compound & space group & system & functional & remark & result \\
\hline
N occupying the oxygen site in amorphous 5:1:6 In-Ga-Zn oxide & - & O site, defect-free cell: d(O–In) = 2.03, 2.09 Å, d(O–Zn) = 2.05, 2.44 Å & DFT-r2SCAN & a learned potential made the glass; not checked against measurements, and a related check on crystals missed; one site in one model & ε(+1/−1) − Ev 0.97 eV \\
diamond-cubic Ge & Fd-3m & nitrogen on a lattice site, overall spin moment 0 μB when the defect charge is +1, 1 μB when it is 0 & DD-r²SCAN & - & ε(+1/0) − Ev 0.21 eV; Ec − ε(+1/0) 0.49 eV \\